Calculated properties

According to DFT-PBEsol, HfTi2Cr2N5 in R-3m, #166 (remark: not the ground state) has a formation energy from the elements of -1.34 eV atom⁻¹. According to SevenNet-0 (machine-learned potential), HfTa3Nb3C7 in R3m has a formation energy from the elements of -0.66 eV atom⁻¹. At the MACE-MPA-0 (machine-learned potential) level, Sn2Sb2Te3S2 in Cm, #8 shows a formation energy from the elements of -0.20 eV atom⁻¹. According to PET-MAD-S 1.6 (machine-learned potential), Rb2CaMgSb2 in I4mm, #107 has a formation energy from the elements of -0.87 eV atom⁻¹. According to DFT-HSE06, Na2SnS2Te in Imm2, #44 has a formation energy from the elements of -0.83 eV atom⁻¹. According to DFT-HSE06, Cs2Cu2SnTe4 in C222, #21 has a formation energy from the elements of -0.61 eV atom⁻¹. At the PET-MAD-S 1.6 (machine-learned potential) level, Nb4Cu3 in P6/mmm, #191 shows a formation energy from the elements of 0.03 eV atom⁻¹. When CdSnAs2 (I-42d) is measured, the formation enthalpy is -60.7 kJ/mol. At the AM05 level, chalcopyrite CdSnAs2 in I-42d shows a formation energy from the elements of -0.11 eV atom⁻¹.